According to r2SCAN ΔSCF, an O atom (neighbours Zn at 1.90 Å (which has 3 O), Zn at 2.00 Å (4 O), In at 2.17 Å (5 O); 2.03 Å from the defect) at an O vacancy (charge +2; the missing O was bonded to 1 In and 3 Zn; nearest metals Zn at 2.2 Å, In at 2.2 Å, Zn at 2.4 Å, Zn at 2.5 Å and Zn at 3.3 Å) in amorphous InGaZnO4 (remark: not checked against measurements; a learned potential made the glass; without the cell's charged background, about 0.2 eV higher per unit of positive charge) has an O 1s BE shift vs. mean O BE of the defect-free film of 0.26 eV.